Within Stillinger-Weber (force field), Hg4Se3Te (space group R3m) (+2% biaxial strain in the (0001) plane) is found to have a volume of 30.1 Å³ per atom.

Within r2SCAN, tetragonal strontium iridium silicide SrIr2Si2 (space group #139) (+3% [100] uniaxial strain, lateral dimensions fixed) is found to have a mean distance to the nearest neighbour of 2.575 Å, a shortest distance from Ir to its first shell of neighbours of 2.397 Å and a longest distance from Ir to its first shell of neighbours of 2.440 Å.

Within r2SCAN, tetragonal barium zirconium titanium oxide Ba4Zr3TiO12 (space group #123) (at a pressure of 8 GPa) is found to have a mean electron mass of 0.75 electron masses.

Within r2SCAN, orthorhombic In5N2Sb3 (space group #44) is found to have a density of 6.816 g/cm³, a mean distance to the nearest neighbour of 2.488 Å, a lattice constant a of 3.328 Å, a lattice constant b of 24.43 Å, a lattice constant c of 5.798 Å and a mean distance from the Sb site to its 4 nearest neighbours of 3.073 Å.